Computed values

Calculations on AlSn<sub>3</sub>Sb<sub>3</sub> (P-3m1) with r2SCAN+rVV10 yield a ΔE<sub>f</sub> of -0.05 eV atom⁻¹.

With r2SCAN+rVV10, we obtain for ZrV<sub>2</sub>S<sub>5</sub> (C2/m) a ΔE<sub>f</sub> of -1.37 eV atom⁻¹.

With r²SCAN, we obtain for Hf2Sn4Nb2O13 (P1) a ΔE<sub>f</sub> of -2.55 eV atom⁻¹.

With r²SCAN, we obtain for Be3SiB2 (P42/nmc) a ΔE<sub>f</sub> of -0.05 eV atom⁻¹.

With r²SCAN, we obtain for BaCaAuAs<sub>2</sub> (C2/m) (spin-paired calculation) a ΔE<sub>f</sub> of -1.05 eV atom⁻¹.

Calculations on Cr(SO<sub>4</sub>)F (C2/c) with r2SCAN+U yield a ΔE<sub>f</sub> of -2.04 eV atom⁻¹.

Calculations on Ta<sub>3</sub>Mo<sub>3</sub>C (P4/mmm) with r²SCAN yield a ΔE<sub>f</sub> of -0.33 eV atom⁻¹.

Calculations on XeBr2 (Pmc21) with r2SCAN+rVV10 yield a ΔE<sub>f</sub> of -0.06 eV atom⁻¹.